DFT results

## (110) Fe2TiGa surface (space group Fm-3m)
r2SCAN results
E_surf: 1.79 J m-2

## (310) Ti3MoN4 surface (space group Pm-3m)
r2SCAN results
E_surf: 1.70 J m-2

## (001) stannite-type Cu2HgSiTe4 surface
r2SCAN+rVV10 results
remark: may be polar
E_surf: 0.92 J m-2

## (111) TiW3N4 surface (space group Pm-3m)
r2SCAN results
remark: perhaps lowered by a distortion
E_surf: 0.37 J m-2

## (110) HfFe2Si2 surface (space group Pbcm)
r2SCAN results
E_surf: 2.10 J m-2

## (01-18) Bi2TeS2 surface (space group R3m)
r2SCAN+D4 results
E_surf: 0.37 J m-2

## CuBe2GaS4 (space group I-4), (101) surface
r2SCAN results
E_surf: 0.92 J m-2

## Y2ZrN3 (space group C2/m), (10-1) surface
r2SCAN results
E_surf: 1.28 J m-2

## (11-20) La3MgBi5 surface (space group P63/mcm)
r2SCAN+rVV10 results
E_surf: 0.73 J m-2

## (111) BaPdO3 surface (space group Pm-3m)
r2SCAN results
E_surf: 1.14 J m-2

## (0001) ZrNiAl surface (space group P-62m), without spin polarization
r2SCAN results
E_surf: 2.17 J m-2

## Ti2GaGe3 (space group Amm2), (113) surface
r2SCAN results
E_surf: 1.34 J m-2

## (30-31) LaTiGe3 surface (space group P63/mmc)
r2SCAN results
E_surf: 1.26 J m-2

## (111) La3AlGe surface (space group Fmmm)
r2SCAN results
E_surf: 0.91 J m-2

## (101) Mg2CdSe3 surface (space group Cc)
r2SCAN results
E_surf: 0.48 J m-2

## (20-21) Hf2ZnN surface (space group P63/mmc)
r2SCAN results
E_surf: 1.84 J m-2